DFT results

Within r2SCAN+SOC, monoclinic PtBr2 (space group P2_1/c, #14) (remark: doubtful: it includes the strain energy of another functional's geometry) is found to have an E_form of -0.40 eV/atom. Experiment gives PtBr2 (phase not stated) a formation enthalpy of -19.2 kcal/mol (298 K).
Within hybrid DFT (HSE06), rhombohedral WVC2 (space group R-3m, #166) is found to have a calculated band gap Eg of 0.00 eV.
Ta3W2Co (space group P4/mmm) was studied in DFT (r2SCAN), where its density of states within about 0.2 eV of the Fermi energy equals 0.758 states/eV per atom.
Within DFT (r2SCAN), BaRu2GeP (space group I4mm) is found to have an E_form of -0.80 eV/atom.
Within SevenNet-0 (machine-learned potential), rhombohedral Sn7Se5Te2 (space group R-3m, #166) is found to have a softest optical mode frequency at q = 0 (negative if unstable) of -48.80 1/cm.
Within rev-vdW-DF2, ScZrIn (space group P63/mmc) (remark: doubtful: it includes the strain energy of another functional's geometry) is found to have an E_form of -0.32 eV/atom.
Within DFT (r2SCAN), orthorhombic TiNb2CoIr2Al6 (space group Cmmm, #65) is found to have an E_form of -0.65 eV/atom.
Nb3N (space group P-6m2) was studied in DFT (r2SCAN), where its density of states within about 0.2 eV of the Fermi energy equals 0.705 states/eV per atom and its average Fermi velocity equals 4.060 10⁵ m/s.